Simulation summary

Q: What does r2SCAN+rVV10 give for C₁₂H₁₈Br₂N₂O₂ (P1̄)?
A: The ΔHf is -0.26 eV/atom.

Q: What does r2SCAN+rVV10 give for PtH₂Cl₆ (C2/c)?
A: The EFG tensor eigenvalue Vzz for H is 2.27 ×10²¹ V/m², the η of the EFG at H is 0.01, the magnitude of e²qQ/h at the H site is 0.157 MHz and the highest nuclear quadrupole resonance frequency of hydrogen is 0.118 MHz.

Q: What does r2SCAN+rVV10 give for Na₂PbBr₄ (Cmmm)?
A: The mean Bader charge on sodium atoms is 0.88 e, the mean Bader charge on lead atoms is 1.16 e and the mean Bader charge on bromine atoms is -0.73 e.

Task: estimate the r2SCAN meta-GGA result for chromium dihydride (I4/mmm).
Answer: nearest-neighbour bond length d(Cr–H) 1.87 angstrom